Relaxed structures from a DFT study of these cases:
- interstitial I in TiAlN2 (I41/amd)
- a neutral Al vacancy in TiAlN2 (I41/amd); reconstructed, with one Ti atom moved from its own site to a site of Al
- I trapped at a vacancy of Al in TiAlN2 (I41/amd)
- a neutral N vacancy in TiAlN2 (I41/amd)
- I trapped at a vacancy of N in TiAlN2 (I41/amd)
- a neutral Ti vacancy in TiAlN2 (I41/amd); reconstructed, with one Al atom moved from its own site to a site of Ti
- I trapped at a vacancy of Ti in TiAlN2 (I41/amd)
- I migration by the interstitial mechanism in TiAlN2 (I41/amd); at rest I takes a site of N and pushes that atom out

They can include metastable forms, forms that only their symmetry keeps from distorting, and reference structures, such as a clean host or a free molecule. Many lattices were held, and may come from another functional. Learned potentials proposed many of the starting structures, and made any amorphous part.

A supercell (32 Al, 1 I, 64 N and 32 Ti atoms), relaxed in r2SCAN:
129
Lattice="-8.3154 -8.3154 0 8.3154 -8.3154 0 0 8.3154 8.3222" pbc="T T T"
Al -6.212 -10.402 0.002
Al 6.216 -10.37 0.01
Ti -4.158 -8.32 0
Ti 0.009 -8.333 0.046
Ti 4.147 -8.314 0.001
Al -2.086 -6.259 0.022
Al 2.091 -6.23 0.015
Ti -0.012 -4.127 0.036
N -2.102 -12.475 0.086
N 2.104 -12.477 0.081
N -6.223 -8.341 0.084
N -2.077 -8.315 0.105
N 2.08 -8.311 0.107
N 6.226 -8.332 0.087
N -2.064 -4.158 0.14
N 2.076 -4.158 0.11
Ti -0.007 1.692 1.796
N -6.202 -6.307 1.932
N 6.213 -6.286 1.937
N -2.09 -10.377 1.97
N 2.096 -10.367 1.969
Ti -0.003 -10.123 1.985
N -2.081 -6.252 1.986
N 2.09 -6.25 1.983
N -2.077 -2.082 1.979
N 2.083 -2.088 1.976
Al -6.181 -8.353 2.075
Al 6.186 -8.354 2.077
Al -2.123 -8.297 2.083
Al 2.128 -8.304 2.088
Ti -4.123 -6.285 2.061
Ti 4.132 -6.277 2.063
Ti 0.006 -6.246 2.115
Al -2.072 -4.164 2.094
Al 2.082 -4.165 2.086
Al -5.865 -4.146 2.057
Al 5.913 -4.148 2.061
Ti 0.005 -2.117 2.076
Ti -4.13 -2.043 2.093
Ti 4.136 -2.049 2.092
N 0.002 -0.182 2.123
N -4.149 -8.325 2.184
N 4.156 -8.321 2.185
N 0 -8.221 2.22
N -4.043 -4.165 2.171
N 0.007 -4.177 2.201
N 4.074 -4.165 2.183
I 0.047 -12.563 2.255
N 0.003 1.593 3.78
N -2.095 -8.305 4.057
N 2.091 -8.322 4.063
N -2.082 -4.167 4.063
N 2.091 -4.171 4.055
N -6.077 -4.142 4.055
N 6.141 -4.122 4.083
N -2.116 -0.043 4.055
N 2.116 -0.044 4.059
Al 0.015 -8.314 4.186
Ti -2.072 -6.255 4.164
Ti 2.081 -6.239 4.159
Al -4.109 -4.183 4.186
Al -0.005 -4.161 4.154
Al 4.144 -4.182 4.189
Ti -6.198 -2.108 4.169
Ti -2.113 -2.083 4.161
Ti 2.119 -2.109 4.157
Ti 6.169 -2.028 4.165
Al 0.024 -0.197 4.151
Al -4.149 0.006 4.171
Al 4.123 0.022 4.171
Ti -2.005 2.057 4.203
Ti 2.007 2.105 4.192
N -0.014 -10.35 4.293
N -4.189 -6.257 4.253
N 4.199 -6.254 4.256
N 0.004 -6.239 4.271
N -4.148 -2.072 4.269
N 0.003 -2.119 4.268
N 4.146 -2.074 4.272
Al 8.091 -3.91 4.597
N 0.006 2.582 4.722
N 0 -8.315 6.128
N -4.155 -4.159 6.149
N 0.007 -4.163 6.061
N 4.136 -4.16 6.14
N -4.146 -0.004 6.144
N 0.001 0.012 6.135
N 4.146 0.001 6.145
Al 0.004 -6.284 6.199
Ti 2.09 -4.165 6.23
Ti -6.213 -4.148 6.234
Al -4.147 -2.071 6.244
Al 4.143 -2.059 6.25
Al 0.003 -2.048 6.231
Ti -6.208 0 6.243
Ti -2.083 0.006 6.219
Ti 2.086 0.006 6.239
Ti 6.208 0.004 6.229
Al -4.145 2.059 6.239
Al 4.143 2.07 6.236
Al 0.008 -10.305 6.317
N -2.105 -6.24 6.329
N 2.108 -6.249 6.327
Ti -2.08 -4.163 6.25
N -6.218 -2.065 6.349
N -2.078 -2.077 6.339
N 2.08 -2.072 6.34
Ti -2.148 4.172 6.345
N 6.206 -2.06 6.362
Al 0.002 2.001 6.444
N -2.096 2.085 6.387
N 2.093 2.082 6.376
N -0.005 4.339 6.367
N 0 -6.243 8.102
Ti -0.025 -4.16 8.059
N -4.152 -2.087 8.215
N -0.001 -2.085 8.181
N 4.155 -2.084 8.221
N -4.151 2.077 8.216
N 4.155 2.08 8.214
Ti -4.174 -4.161 8.285
Al -2.096 -2.071 8.312
Al 2.096 -2.095 8.316
Ti -8.306 -0.038 8.29
Al -6.195 2.087 8.29
N 0.001 2.099 8.296
Al 6.196 2.064 8.288
Ti -4.108 4.156 8.271
N -0.001 6.228 8.268

A supercell (32 Al, 1 I, 64 N and 32 Ti atoms), relaxed in r2SCAN:
129
Lattice="-8.3154 -8.3154 0 8.3154 -8.3154 0 0 8.3154 8.3222" pbc="T T T"
Al -6.229 -10.389 0.004
Al 6.23 -10.389 0.004
Ti -4.17 -8.317 0.011
Ti 4.171 -8.318 0.011
N 0.001 -6.264 0.002
Al -2.095 -6.247 0.026
Al 2.1 -6.247 0.03
Ti 0 0.018 0.03
N -2.068 -12.468 0.074
N 2.068 -12.468 0.074
Ti 0 -8.412 0.117
N -6.244 -8.314 0.105
N -2.081 -8.329 0.121
N 2.082 -8.33 0.121
N 6.244 -8.314 0.105
N -2.078 -4.161 0.14
N 2.079 -4.161 0.139
Ti 0.001 -4.128 0.292
Ti 0 -14.537 1.886
N -6.231 -6.223 1.949
N 6.231 -6.223 1.949
N 0 -12.409 1.964
N -2.087 -10.382 1.966
N 2.087 -10.382 1.966
Ti 0 -10.304 1.98
N -2.094 -6.246 1.989
N 2.095 -6.246 1.99
Al -6.173 -4.151 2.034
Al 6.176 -4.151 2.037
N -2.074 -2.067 1.978
N 2.075 -2.068 1.978
Ti -4.17 -10.375 2.082
Ti 4.171 -10.374 2.083
Al -2.112 -8.312 2.088
Al 2.112 -8.313 2.088
Ti -4.155 -6.255 2.061
Ti 0.001 -6.251 2.119
Ti 4.156 -6.254 2.062
Al -2.134 -4.157 2.098
Al 2.134 -4.156 2.098
Ti 0 -2.064 2.074
Al -2.067 0.015 2.089
Al 2.068 0.013 2.089
N -4.168 -8.312 2.181
N 0.001 -8.286 2.218
N 4.169 -8.312 2.182
N -4.149 -4.156 2.16
N 4.15 -4.156 2.159
N 0 0.028 2.199
N 0 -4.157 2.267
Al 0.01 -12.207 3.752
N -0.001 2.593 3.767
N -2.084 -4.16 4.047
N 2.084 -4.161 4.047
N -6.166 -4.109 4.026
N 6.162 -4.109 4.028
Al -4.179 -8.295 4.145
N -2.096 -8.31 4.059
Al 0 -8.295 4.147
N 2.097 -8.31 4.059
Al 4.181 -8.294 4.146
Al -4.144 -4.174 4.12
Al 4.143 -4.174 4.119
N -2.101 -0.023 4.068
N 2.102 -0.024 4.068
N 0.001 -10.327 4.239
N -4.192 -6.235 4.25
Ti -2.076 -6.237 4.157
Ti 2.076 -6.238 4.156
N 4.191 -6.235 4.249
Al 0 -4.149 4.173
Ti -6.176 -2.064 4.153
Ti -2.109 -2.085 4.155
Ti 2.109 -2.085 4.155
Ti 6.177 -2.067 4.151
Al 0 -0.177 4.179
Ti -2.008 2.085 4.196
Ti 2.009 2.083 4.193
N 0 -6.24 4.275
N -4.145 -2.07 4.261
N 0 -2.108 4.27
N 4.146 -2.07 4.261
N 0 1.606 4.694
N 0 -8.247 6.127
N -4.036 -4.16 6.107
N -0.001 -4.162 6.118
N 4.031 -4.159 6.107
N -4.162 -0.009 6.132
N 4.164 -0.009 6.132
I -0.004 4.06 6.114
Al 0 -6.239 6.217
Ti -2.081 -4.165 6.228
Ti 2.079 -4.165 6.228
Al -4.13 -2.035 6.242
Al 4.132 -2.037 6.241
Ti -6.197 0.019 6.238
Ti 6.197 0.02 6.238
Al -4.181 2.021 6.238
Al 4.179 2.021 6.238
Al 0 -10.096 6.258
N -2.097 -6.243 6.332
N 2.096 -6.243 6.331
Ti -5.916 -4.165 6.302
Ti 5.911 -4.168 6.305
N -6.208 -2.071 6.346
N -2.098 -2.091 6.344
Al -0.001 -2.116 6.251
N 2.099 -2.093 6.344
N 6.209 -2.071 6.345
N 0.002 -0.192 6.256
Ti -2.129 -0.036 6.251
Ti 2.134 -0.044 6.251
N -2.163 2.043 6.389
N 2.156 2.04 6.39
Al 0.021 1.641 6.506
N 0 -6.229 8.144
N -4.159 -2.08 8.216
N 0 -2.114 8.205
N 4.159 -2.081 8.217
N -4.181 2.074 8.225
N 4.18 2.074 8.224
N 0 6.249 8.232
Al -2.104 -6.235 8.296
Al 2.104 -6.235 8.296
Ti -4.145 -4.161 8.296
Ti 4.146 -4.161 8.295
Ti -0.001 -4.136 8.269
Al -2.114 -2.086 8.318
Al 2.114 -2.087 8.318

A supercell (32 Al, 1 I, 64 N and 32 Ti atoms), relaxed in r2SCAN:
129
Lattice="-8.3154 -8.3154 0 8.3154 -8.3154 0 0 8.3154 8.3222" pbc="T T T"
Ti 0.001 -16.596 0.021
Al -2.095 -14.516 0.015
Al 6.168 -10.364 0.039
Al -2.096 -6.244 0.001
Al 2.076 -6.216 0.001
Ti 4.156 -4.167 0.016
N -2.08 -12.48 0.087
N 2.084 -12.482 0.094
Al -6.107 -10.358 0.061
N -6.228 -8.32 0.113
N -2.07 -8.298 0.101
N 2.061 -8.299 0.098
N 6.223 -8.301 0.132
N -2.091 -4.165 0.159
N 2.096 -4.162 0.173
N -0.021 -1.987 0.205
Ti -0.052 -4.319 0.43
N -2.063 -10.384 1.897
Al 2.114 -12.469 2.044
Ti -0.01 -10.383 2.007
N 2.074 -10.39 1.965
Ti -8.3 -6.277 2.039
N -6.234 -6.253 1.956
N -2.083 -6.25 2.001
N 2.081 -6.242 1.989
N 6.236 -6.246 1.966
Al 6.211 -4.22 2.027
N -2.103 -2.072 2.006
N 2.09 -2.072 2.018
N -0.002 -12.48 2.075
Ti -4.128 -10.396 2.091
Ti 4.153 -10.382 2.086
Al -2.074 -8.291 2.08
N 0.004 -8.318 2.134
Al 2.102 -8.326 2.064
Al 6.21 -8.303 2.089
Ti -4.157 -6.25 2.082
Ti 0.008 -6.229 2.088
Ti 4.136 -6.241 2.074
Al -2.165 -4.159 2.13
Al 2.144 -4.133 2.122
Al 2.093 -0.021 2.084
N -4.13 -8.318 2.195
N 4.141 -8.316 2.188
N -4.161 -4.157 2.175
N 4.151 -4.164 2.168
Ti -0.022 -2.059 2.188
N -0.004 -0.023 2.172
N 0 -4.133 2.345
Al 0.021 -12.449 3.905
Ti 6.051 -2.184 3.922
Al 0.11 -8.074 4.014
N -6.212 -4.169 4
N 6.165 -4.177 3.978
N -0.019 -10.45 4.051
N -2.002 -8.371 4.116
N 2.067 -8.302 4.055
Ti -6.241 -6.263 4.121
Al -4.148 -4.157 4.137
N -2.106 -4.151 4.069
N 2.104 -4.155 4.076
N -2.104 -0.017 4.054
N 2.095 -0.016 4.052
N 0.007 1.889 4.132
Al 4.161 -8.307 4.157
Ti -2.099 -6.215 4.183
Ti 2.118 -6.204 4.153
Al 0.008 -4.16 4.225
Al 4.136 -4.193 4.152
Ti -6.207 -2.087 4.204
N -4.16 -2.074 4.247
Ti -2.095 -2.081 4.16
Ti 2.083 -2.076 4.188
Al -0.006 -0.035 4.151
Al 4.133 0.007 4.16
Ti -2.073 2.066 4.165
N -4.155 -6.242 4.259
N 0.007 -6.182 4.277
N 4.163 -6.243 4.256
N -0.002 -2.069 4.309
N 4.097 -2.071 4.257
Al -0.739 -9.687 5.514
N -0.111 3.678 5.601
N -0.016 -8.183 6.127
Ti -6.098 -4.22 6.122
N -4.122 -4.163 6.127
N 0.009 -4.152 6.144
N 4.16 -4.165 6.133
N -4.14 0.036 6.133
N -0.007 -0.02 6.143
N 4.091 0.047 6.138
Al 0.034 -6.218 6.24
Ti -2.073 -4.163 6.229
Ti 6.198 -4.225 6.18
Al -4.08 -2.06 6.247
Al 4.117 -2.074 6.247
Ti -2.11 0.029 6.236
Ti 2.094 -0.006 6.241
Al 0.021 1.938 6.19
Al -4.17 2.067 6.241
Al 4.114 2.103 6.24
N 2.095 -6.241 6.341
Ti 2.093 -4.151 6.255
N -2.08 -2.062 6.343
Al -0.01 -2.061 6.252
N 6.023 -1.978 6.328
Ti -6.19 -0.044 6.257
N -2.118 2.051 6.345
N 2.088 2.054 6.329
N -2.109 -6.18 6.364
N 2.084 -2.076 6.354
N -5.969 -2.01 6.355
Ti 6.04 0.188 6.382
I 0.167 5.222 6.742
N 0.002 -6.234 8.198
N -4.115 -2.074 8.246
N 0.007 -2.072 8.195
N 4.131 -2.071 8.239
N -4.158 2.08 8.224
N -0.007 2.068 8.205
N 4.142 2.095 8.223
Ti 0.013 -4.176 8.29
Ti 4.153 -4.163 8.312
Al -2.079 -2.073 8.298
Al 2.079 -2.07 8.317
Ti -4.136 0.019 8.32
Ti -0.001 0.03 8.319
Ti 4.128 0.028 8.319
Al -6.213 2.07 8.311

A supercell (32 Al, 1 I, 64 N and 32 Ti atoms), relaxed in r2SCAN:
129
Lattice="-8.3154 -8.3154 0 8.3154 -8.3154 0 0 8.3154 8.3222" pbc="T T T"
N -2.089 -12.471 0.028
Al -6.222 -10.385 0.013
Al 6.23 -10.297 0.049
Ti -8.295 -8.313 0.005
Ti 0.007 -8.321 0.003
Al -2.069 -6.305 0.03
Ti -4.148 -4.159 0.018
N 2.084 -12.469 0.066
N -6.235 -8.31 0.105
N -2.081 -8.289 0.063
N 2.075 -8.318 0.088
N 6.237 -8.305 0.102
N 2.031 -4.153 0.054
Ti -0.012 -4.148 0.058
N -2.071 -4.168 0.285
Al -1.941 -12.624 1.825
Ti -0.041 -10.252 1.936
N -2.017 -10.183 1.889
N 0.025 -12.444 2.042
N 2.083 -10.394 1.979
N -2.09 -6.257 1.997
N 2.039 -6.284 1.964
N 6.221 -6.252 1.96
N -6.228 -6.222 1.971
Ti 4.091 -6.228 2.027
N 3.82 -4.253 1.997
Al -6.095 -4.183 1.971
N -2.07 -2.072 1.985
N 2.075 -2.068 1.986
Al -6.197 -8.356 2.074
Al -2.114 -8.262 2.054
Al 2.089 -8.305 2.061
Al 6.221 -8.349 2.051
Ti 0.006 -6.255 2.104
Ti -4.166 -6.242 2.075
Al -2.083 -4.17 2.15
Al 1.968 -4.139 2.056
Ti 4.237 -2.179 2.131
Ti -4.141 -2.075 2.095
Ti -0.014 -2.06 2.076
Ti 0.032 2.017 2.127
N -4.172 -8.322 2.167
N 0.03 -8.265 2.173
N 4.156 -8.322 2.175
N -4.139 -4.161 2.199
N -0.002 -4.158 2.217
N 0.001 -0.017 2.169
N 5.492 -3.65 3.259
Al 0.566 -11.955 3.721
N -6.098 -4.142 4.037
N -2.091 -0.159 4.029
Ti -2.153 -10.235 4.091
N -2.072 -8.259 4.059
N 2.114 -8.27 4.056
N -2.08 -4.181 4.074
N 2.034 -4.158 4.073
Al 3.944 -4.238 4.092
N 2.079 -0.002 4.053
Ti -2.104 1.729 4.138
N 0.074 -10.234 4.243
Al -4.198 -8.273 4.158
Al 0.017 -8.287 4.166
Al 4.137 -8.315 4.156
Ti 2.05 -6.262 4.157
Ti -2.07 -6.244 4.181
N 4.167 -6.241 4.248
Al -4.141 -4.189 4.167
Al 0.01 -4.149 4.176
Ti -2.09 -2.11 4.176
Ti 2.113 -2.051 4.17
Ti -6.087 -1.929 4.218
Al 0.053 -0.085 4.171
Ti 2.018 2.043 4.158
N -4.173 -6.246 4.258
N -0.002 -6.24 4.277
N -4.121 -2.07 4.282
N 0.021 -2.091 4.266
N 4.099 -1.926 4.303
N 0.007 1.85 4.276
I 6.877 -4.333 4.512
N -4.173 -4.162 6.134
N 0.003 -4.164 6.124
N 4.141 -4.143 6.117
N -4.151 -0.004 6.136
Ti -2.092 -8.293 6.237
N 0.004 -8.297 6.152
Al 0.012 -6.244 6.244
Ti -2.08 -4.169 6.242
Ti 2.084 -4.152 6.25
Al 0.007 -2.073 6.234
Al 4.147 -2.057 6.241
Ti -6.216 0.013 6.245
Ti -2.091 -0.027 6.232
N -0.002 -0.038 6.161
Ti 2.085 -0.001 6.24
N 4.15 0.037 6.153
Al -4.139 2.088 6.244
Al 4.132 2.084 6.233
Al 0.009 -10.359 6.266
N -2.084 -6.232 6.343
N 2.09 -6.224 6.342
Al -4.144 -2.093 6.261
N -2.083 -2.103 6.348
N 2.086 -2.078 6.346
Al 0 2.028 6.265
N 2.058 2.085 6.344
Ti 2.055 4.162 6.251
N -6.231 -2.07 6.356
N 6.225 -2.05 6.403
N -2.092 2.058 6.396
N 0.033 4.185 6.355
Ti -2.213 4.234 6.692
N 0.004 -6.232 8.215
N -4.161 -2.082 8.227
N 0.013 -2.078 8.173
N 4.153 -2.064 8.233
N -4.169 2.07 8.229
N -0.007 2.077 8.241
N 4.142 2.077 8.204
N 0 6.256 8.246
Al 2.075 -6.249 8.312
Ti 0.024 -4.143 8.254
Al 2.103 -2.066 8.313
Al -2.108 -2.039 8.296
Ti -4.165 0.011 8.31
Ti 4.139 0.006 8.307
Al 6.241 2.029 8.293
Al 2.039 2.075 8.313
Ti 4.111 4.142 8.317

A supercell (32 Al, 1 I, 64 N and 32 Ti atoms), relaxed in r2SCAN:
129
Lattice="-8.3154 -8.3154 0 8.3154 -8.3154 0 0 8.3154 8.3222" pbc="T T T"
Ti 0 -16.61 0.017
Al -6.226 -10.39 0.006
Al -2.089 -10.39 0
Al 2.09 -10.39 0
Al 6.226 -10.388 0.007
Ti -4.156 -8.312 0.012
Ti 4.155 -8.311 0.012
Al -2.097 -6.233 0.029
Al 2.097 -6.231 0.029
N -2.058 -12.469 0.097
N 2.059 -12.469 0.097
Ti 0.001 -8.361 0.067
N -6.232 -8.314 0.097
N -2.074 -8.317 0.115
N 2.075 -8.316 0.115
N 6.233 -8.313 0.097
N -2.086 -4.156 0.149
N 2.086 -4.156 0.149
Ti -0.002 -4.154 0.379
Ti 0.001 -14.602 1.896
N -2.075 -10.391 1.974
Ti 0 -10.358 2.034
N 2.075 -10.391 1.974
N -6.232 -6.242 1.953
N -2.095 -6.24 1.993
N 2.096 -6.24 1.993
N 6.233 -6.242 1.953
N -2.09 -2.083 1.985
N 2.09 -2.083 1.985
N 0 -12.487 2.087
Ti -4.15 -10.383 2.082
Ti 4.15 -10.382 2.082
Al -2.094 -8.311 2.085
Al 2.094 -8.311 2.085
Ti -4.156 -6.247 2.064
Ti 0 -6.229 2.119
Ti 4.157 -6.247 2.064
Al -6.199 -4.167 2.061
Al -2.159 -4.154 2.112
Al 2.159 -4.154 2.111
Al 6.2 -4.167 2.061
Ti 0 -2.108 2.079
N 0 -0.069 2.086
Al -2.08 -0.012 2.076
Al 2.081 -0.013 2.076
N -4.156 -8.316 2.176
N 0 -8.307 2.188
N 4.157 -8.316 2.176
N -4.167 -4.158 2.173
N 4.168 -4.159 2.173
N 0.001 -4.167 2.328
N 0 1.542 3.778
Al -0.001 -12.322 3.884
N -6.201 -4.128 4.046
N 6.202 -4.127 4.046
Al -4.18 -8.298 4.142
N -2.092 -8.308 4.057
Al 0.001 -8.274 4.126
N 2.093 -8.308 4.057
Al 4.18 -8.298 4.142
Al -4.148 -4.177 4.13
N -2.093 -4.162 4.062
N 2.095 -4.162 4.062
Al 4.149 -4.177 4.13
Al 0.001 -0.227 4.135
N -2.119 -0.044 4.054
N 2.119 -0.044 4.054
N 0 -10.318 4.245
Ti -2.08 -6.237 4.162
Ti 2.081 -6.237 4.162
Al 0.001 -4.154 4.207
Ti -6.196 -2.066 4.162
Ti -2.119 -2.09 4.162
Ti 2.12 -2.091 4.162
Ti 6.197 -2.065 4.16
Ti -1.999 2.077 4.189
Ti 2 2.077 4.189
N -4.195 -6.245 4.251
N 0.001 -6.231 4.277
N 4.196 -6.244 4.252
N -4.153 -2.078 4.264
N 0.001 -2.119 4.282
N 4.154 -2.078 4.264
N 0.001 2.544 4.703
N 0 -8.188 6.116
N -4.026 -4.158 6.115
N 0.001 -4.155 6.143
N 4.029 -4.158 6.115
N -4.145 0.006 6.133
N 0 -0.05 6.139
N 4.145 0.006 6.133
Al -0.006 -9.983 6.244
Al 0.001 -6.216 6.222
Ti -2.076 -4.159 6.249
Ti 2.079 -4.159 6.249
Al -4.123 -2.018 6.247
Al 4.125 -2.019 6.247
Ti -6.181 0.033 6.235
Ti -2.102 -0.003 6.229
Ti 2.103 -0.003 6.23
Ti 6.179 0.038 6.234
Al -4.177 2.028 6.239
Al 4.178 2.029 6.239
N -2.101 -6.231 6.337
N 2.102 -6.233 6.337
Ti -5.906 -4.173 6.286
Ti 5.909 -4.173 6.288
N -2.075 -2.07 6.346
Al 0.001 -2.094 6.255
N 2.076 -2.07 6.346
I 0.003 4.316 6.29
N -6.173 -2.045 6.351
N 6.176 -2.043 6.351
Al 0 1.795 6.433
N -2.135 2.077 6.384
N 2.136 2.077 6.383
N 0 -6.227 8.148
N -4.139 -2.073 8.221
N 0.001 -2.083 8.212
N 4.14 -2.073 8.221
N -4.175 2.079 8.225
N 4.175 2.079 8.224
Ti -4.13 -4.154 8.304
Ti 0.001 -4.158 8.321
Ti 4.131 -4.155 8.304
Al -6.21 2.077 8.303
N 0.001 2.059 8.304
Al 6.21 2.077 8.303
N 0 6.278 8.28

A supercell (32 Al, 1 I, 64 N and 32 Ti atoms), relaxed in r2SCAN:
129
Lattice="-8.3154 -8.3154 0 8.3154 -8.3154 0 0 8.3154 8.3222" pbc="T T T"
Al -2.081 -14.544 0.003
Al -2.071 -10.396 0.003
Al 6.19 -10.381 0.033
Ti 0.003 -8.352 0.049
Al -2.076 -6.251 0.008
Al 2.067 -6.227 0.007
N -0.156 -2.055 0.036
N -2.061 -12.467 0.08
N 2.058 -12.494 0.071
N -2.075 -8.325 0.104
N 2.072 -8.3 0.094
N 6.222 -8.288 0.115
N -2.101 -4.173 0.147
Ti -0.021 0.015 0.07
N -6.255 -8.295 0.153
N 2.068 -4.164 0.196
Al 2.094 -2.057 0.205
Ti -0.031 -4.124 0.318
N 2.084 -10.389 1.883
N -0.01 -12.472 2.031
N -2.082 -10.39 1.964
Ti 4.163 -10.382 2.041
Ti 0.006 -10.342 2.021
N -2.09 -6.25 1.984
N -6.236 -6.233 1.975
N 2.085 -6.247 1.988
N 6.232 -6.225 1.978
Al -6.179 -4.188 2.01
Al 6.192 -4.163 2.045
N -2.103 -2.071 2.002
Ti -4.139 -10.382 2.101
Al -2.094 -8.302 2.077
Al 2.098 -8.279 2.052
Al 6.214 -8.299 2.084
Ti -4.163 -6.252 2.073
Ti -0.002 -6.246 2.1
Ti 4.158 -6.242 2.077
Al -2.147 -4.18 2.104
Al 2.129 -4.172 2.126
Ti -0.034 -2.074 2.119
N 2.081 -2.067 2.058
Al 2.088 0.013 2.105
Ti -0.002 2.052 2.083
N -4.158 -8.315 2.183
N -0.002 -8.3 2.182
N 4.161 -8.306 2.164
N -4.157 -4.166 2.155
N 4.162 -4.155 2.185
N -0.007 -0.001 2.197
N -0.004 -4.163 2.289
Al 0.026 -12.343 3.801
Ti 2.12 -10.387 3.953
N 2.092 -8.309 4.03
N -6.238 -4.157 3.977
N -2.07 -4.163 4.05
N 6.249 -4.146 4.035
Ti -2.086 -10.381 4.133
Al -4.16 -8.301 4.147
N -2.083 -8.314 4.054
Al 0.015 -8.301 4.147
Al 4.167 -8.312 4.136
Ti -6.254 -6.237 4.134
Al -4.136 -4.161 4.12
N 2.077 -4.17 4.063
Al 4.143 -4.168 4.137
N -4.086 -2.083 4.146
Ti -2.056 -2.078 4.133
N -2.079 0.001 4.054
Al 0 -0.035 4.145
N 2.087 0.008 4.068
N 0.018 -10.343 4.249
N -4.157 -6.233 4.247
Ti -2.071 -6.246 4.168
Ti 2.071 -6.236 4.151
Al 0.001 -4.169 4.188
Ti 2.085 -2.081 4.187
Ti -2.058 2.083 4.16
N 0.002 -6.245 4.272
N 4.16 -6.236 4.251
N 0.008 -2.081 4.285
N 4.16 -2.076 4.267
N 0.003 1.99 4.261
N -5.726 -2.084 5.847
N -0.033 -8.221 6.149
N -4.006 -4.199 6.104
N 0.005 -4.174 6.141
N 4.034 -4.164 6.105
N 0.006 -0.099 6.146
N -4.12 0.02 6.119
N 4.153 0.012 6.121
I 0.018 4.106 6.145
Al 0.022 -6.258 6.244
Ti -2.057 -4.196 6.219
Ti 2.079 -4.154 6.23
Al -0.004 -2.086 6.241
Al -3.943 -2.04 6.215
Al 4.141 -2.03 6.235
Ti -2.11 0.013 6.24
Ti 2.133 -0.038 6.243
Ti 6.169 0.068 6.242
Al -4.199 2.011 6.235
Al 4.16 2.067 6.234
Al -0.2 -10.057 6.318
N 2.09 -6.292 6.333
N -2.084 -6.233 6.345
Ti 5.921 -4.174 6.332
N -2.045 -2.082 6.338
N 2.086 -2.083 6.348
Ti -6.197 -0.082 6.28
Al 0.036 1.722 6.268
N 2.129 2.099 6.347
Ti -5.903 -4.038 6.42
N 6.177 -2.055 6.35
N -2.126 2.064 6.356
N -6.724 -2.043 6.783
N -0.005 -6.234 8.221
N -4.168 -2.073 8.213
N -0.002 -2.091 8.194
N 4.152 -2.075 8.198
N -4.172 2.063 8.22
N 4.166 2.086 8.224
Ti -4.155 -4.155 8.301
Ti 0.005 -4.158 8.303
Ti 4.141 -4.175 8.281
Al 2.087 -2.08 8.291
Ti -4.171 -0.008 8.305
Ti 4.152 0.019 8.307
Al -6.243 2.054 8.314
N -0.003 2.058 8.251
